Bi2Mg3Cl12 (P312) by r²SCAN+rVV10 => ρ_calc 3.61 g/cm³, energy above the convex hull of competing phases 26 meV atom⁻¹, cohesive energy 3.27 eV/atom
CaY2Pd (Cmcm) by r2SCAN => ρ_calc 4.62 g/cm³, energy above the convex hull of competing phases 68 meV atom⁻¹, cohesive energy 4.01 eV/atom, density of states at the Fermi energy 0.86 per eV per atom
ilmenite NaBiO3 by r2SCAN => ρ_calc 6.49 g/cm³, energy above the convex hull of competing phases -20 meV atom⁻¹, cohesive energy 3.65 eV/atom [lab value: density 6.5 g/cm³ (given as relative density)]
YGaGeO5 (Pbam) by r2SCAN => ρ_calc 5.86 g/cm³, energy above the convex hull of competing phases 10 meV atom⁻¹, cohesive energy 5.73 eV/atom
AcIr (Cmcm) by PBE => ρ_calc 13.08 g/cm³, energy above the convex hull of competing phases 15 meV atom⁻¹, cohesive energy 6.06 eV/atom, density of states at the Fermi energy 0.34 per eV per atom
LaRuSi (P4/nmm) by r2SCAN => ρ_calc 6.88 g/cm³, energy above the convex hull of competing phases -39 meV atom⁻¹, density of states at the Fermi energy 0.72 per eV per atom
BaNiSn3 (I4mm) by r²SCAN+rVV10 => ρ_calc 7.27 g/cm³, cohesive energy 4.04 eV/atom, density of states at the Fermi energy 0.374 per eV per atom
Pt2SnSb (Pmma) by r2SCAN => ρ_calc 12.74 g/cm³, energy above the convex hull of competing phases 11 meV atom⁻¹, cohesive energy 4.81 eV/atom, density of states at the Fermi energy 0.43 per eV per atom
RhSi2 (Fm-3m) by PBE => ρ_calc 5.74 g/cm³, energy above the convex hull of competing phases 68 meV atom⁻¹, cohesive energy 5.43 eV/atom, density of states at the Fermi energy 0.33 per eV per atom
LaAl2Si2 (P-3m1) by r2SCAN => ρ_calc 3.80 g/cm³, energy above the convex hull of competing phases -6 meV atom⁻¹, density of states at the Fermi energy 0.38 per eV per atom
Cs3ScICl5 (C2/c) by r²SCAN+rVV10 => ρ_calc 3.54 g/cm³, energy above the convex hull of competing phases 30 meV atom⁻¹, cohesive energy 3.79 eV/atom
Mg3I5Cl (P31m) by r²SCAN+rVV10 => ρ_calc 4.18 g/cm³, energy above the convex hull of competing phases 21 meV atom⁻¹, cohesive energy 2.93 eV/atom
Na2CoIrS4 (P2/m) by r²SCAN+rVV10 => ρ_calc 5.27 g/cm³, energy above the convex hull of competing phases 18 meV atom⁻¹, cohesive energy 4.23 eV/atom
Li4Ti5O12 (C2/c) by r2SCAN => ρ_calc 3.50 g/cm³, energy above the convex hull of competing phases 5 meV atom⁻¹, cohesive energy 6.10 eV/atom [lab value: Li4Ti5O12 (spinel, Fd-3m): density 3.5 g/cm³]
Y2Ta2O7Cl2 (C2/m) by r2SCAN => ρ_calc 6.55 g/cm³, energy above the convex hull of competing phases 2 meV atom⁻¹, cohesive energy 6.87 eV/atom
ScInTe2 (P-3m1) by r²SCAN+rVV10 => ρ_calc 5.61 g/cm³, energy above the convex hull of competing phases 50 meV atom⁻¹, cohesive energy 3.93 eV/atom, density of states at the Fermi energy 0.13 per eV per atom
DyFeSi (P4/nmm) by r2SCAN => ρ_calc 7.58 g/cm³, energy above the convex hull of competing phases 48 meV atom⁻¹, density of states at the Fermi energy 0.81 per eV per atom
BaHf(BO3)2 (R-3c) by r2SCAN => ρ_calc 5.53 g/cm³, energy above the convex hull of competing phases -40 meV atom⁻¹, cohesive energy 6.99 eV/atom
Tm2AlSi2 (Immm) by r2SCAN => ρ_calc 7.21 g/cm³, energy above the convex hull of competing phases -15 meV atom⁻¹, density of states at the Fermi energy 0.46 per eV per atom
Pa9Sc (P4/nmm) by r2SCAN => ρ_calc 14.36 g/cm³, cohesive energy 6.10 eV/atom, density of states at the Fermi energy 2.149 per eV per atom
FeAsP3 (P21) by r²SCAN+rVV10 => ρ_calc 4.96 g/cm³, energy above the convex hull of competing phases 113 meV atom⁻¹, cohesive energy 3.94 eV/atom
Te3I (R-3m) by r²SCAN+rVV10 => ρ_calc 6.15 g/cm³, energy above the convex hull of competing phases 133 meV atom⁻¹, cohesive energy 2.13 eV/atom, density of states at the Fermi energy 0.71 per eV per atom
Cd(OH)2·2H2O (C2/m) by r²SCAN+rVV10 => ρ_calc 3.35 g/cm³, cohesive energy 3.55 eV/atom
CsInTi2O6 (P-1) by r²SCAN+rVV10 => ρ_calc 4.81 g/cm³, energy above the convex hull of competing phases 25 meV atom⁻¹, cohesive energy 5.85 eV/atom